Simulation summary

| crystal | symmetry | functional | remark | result |
|---|---|---|---|---|
| Zr6NiInGa | P-6 | MS2 | - | electronic DOS in a window of about ±0.4 eV centered on the Fermi energy 1.122 states/eV per atom |
| Mg5HgO6 | P4/mmm | WC | - | electronic DOS in a window of about ±0.4 eV centered on the Fermi energy 0.033 states/eV per atom |
| iridium germanide IrGe₂ | Pnnm | LDA (VWN) | - | electronic DOS in a window of about ±0.4 eV centered on the Fermi energy 0.418 states/eV per atom |
| Y₃InZn₂ intermetallic | P4/mmm | r2SCAN | - | electronic DOS in a window of about ±0.4 eV centered on the Fermi energy 0.663 states/eV per atom; max. Γ phonon freq. (computed cell) 182.8 cm⁻¹ |
| hafnium tantalum vanadium germanide HfTaV₂Ge₂ | P4mm | r2SCAN | - | electronic DOS in a window of about ±0.4 eV centered on the Fermi energy 0.437 states/eV per atom |
| In₃PtSn₈ intermetallic | Pm3̄m | MS1 | doubtful | electronic DOS in a window of about ±0.4 eV centered on the Fermi energy 0.369 states/eV per atom |
| lithium silver oxide LiAgO | Cmmm | LDA | - | electronic DOS in a window of about ±0.4 eV centered on the Fermi energy 0.098 states/eV per atom |
| Ta₅W intermetallic | Cmmm | r2SCAN | - | electronic DOS in a window of about ±0.4 eV centered on the Fermi energy 1.063 states/eV per atom |
| TaCo2Ga | I4/mmm | HSE03 | - | electronic DOS in a window of about ±0.4 eV centered on the Fermi energy 0.266 states/eV per atom; degree of spin polarisation around EF 11.10 %; highest spin moment of any atom 1.337 μB |
| tungsten sesquioxide | R3̄c | HSEsol+SOC | - | electronic DOS in a window of about ±0.4 eV centered on the Fermi energy 0.073 states/eV per atom |
| silicon sesquitelluride | P3̄1m | LDA | - | electronic DOS in a window of about ±0.4 eV centered on the Fermi energy 0.282 states/eV per atom; G_VRH 14.75 GPa; polycrystalline Young's modulus (Hill) 38.83 GPa; elastic tensor component C11 90.32 GPa; elastic tensor component C12 35.65 GPa; elastic tensor component C13 17.14 GPa |
| W₂S₃Se | Imm2 | optB88-vdW | - | electronic DOS in a window of about ±0.4 eV centered on the Fermi energy 0.454 states/eV per atom |